Simulation summary

- clean (110) surface of InP, surface In atom (bonded to 3 P, and to N of the adsorbate; 2.4 Å below the adsorbate-free surface's top heavy atom) beside reacted NF3 (split into N (on In and P), 2 × F (on P) and F (on In)), at a coverage of 0.68/nm²: r²SCAN ΔSCF on r²SCAN+rVV10 geometries (remark: its lab check passed, but had no case like this; other products may be lower) In 3d5/2 BE shift from the substrate signal 0.21 eV, initial-state contribution to the In 3d5/2 core-level shift relative to the substrate peak 0.05 eV, relaxation contribution to the In 3d5/2 chemical shift with respect to the substrate peak 0.16 eV